DFT results

According to r²SCAN+SOC, LaCrSi2 [#63] has a magnetic anisotropy constant of 0.12 MJ/m³ and a magnetic anisotropy energy of 0.059 meV per magnetic atom.
According to r²SCAN+SOC, Fe5Al [#12] has a magnetic anisotropy constant of 0.17 MJ/m³, a magnetic anisotropy energy of 0.016 meV per magnetic atom, a magnetic anisotropy field of 0.22 T, a magnetic hardness parameter of 0.23 and a bound on the energy product of 311 kJ/m³.
At the r²SCAN+SOC level, Co3Ir5 [#15] shows a magnetic anisotropy constant of 0.92 MJ/m³, a magnetic anisotropy energy of 0.20 meV per magnetic atom, a magnetic anisotropy field of 2.8 T, a magnetic hardness parameter of 1.28 and a bound on the energy product of 141 kJ/m³.
At the r²SCAN+SOC level, Rb4RhO4 [#87] shows a magnetic anisotropy constant of 0.93 MJ/m³ and a magnetic anisotropy energy of 1.1 meV per magnetic atom.
At the r²SCAN+SOC level, CsSn2VBr8 [#2] shows a magnetic anisotropy constant of 0.070 MJ/m³ and a magnetic anisotropy energy of 0.17 meV per magnetic atom.
At the r²SCAN+SOC level, CoPdZn2 [#123] shows a magnetic anisotropy constant of -0.68 MJ/m³ and a magnetic anisotropy energy of -0.22 meV per magnetic atom.
According to r²SCAN+SOC, Cr2CoPd9 [#123] has a magnetic anisotropy constant of -0.31 MJ/m³ and a magnetic anisotropy energy of -0.11 meV per magnetic atom.
At the r²SCAN+SOC level, CdI2-type TiCl2 [P-3m1] shows a magnetic anisotropy constant of 0.046 MJ/m³ and a magnetic anisotropy energy of 0.020 meV per magnetic atom.
At the r²SCAN+SOC level, VMn4Al3 [#123] shows a magnetic anisotropy constant of -0.19 MJ/m³ and a magnetic anisotropy energy of -0.027 meV per magnetic atom.
At the r²SCAN+SOC level, La2FePtN [#123] shows a magnetic anisotropy constant of 2.31 MJ/m³ and a magnetic anisotropy energy of 1.5 meV per magnetic atom.
According to r²SCAN+SOC, MoCr22C6 [#225] has a magnetic anisotropy constant of 0.16 MJ/m³ and a magnetic anisotropy energy of 0.014 meV per magnetic atom.
At the r²SCAN+SOC level, Y2CoIrAl [Imm2] shows a magnetic anisotropy constant of 0.16 MJ/m³ and a magnetic anisotropy energy of 0.095 meV per magnetic atom.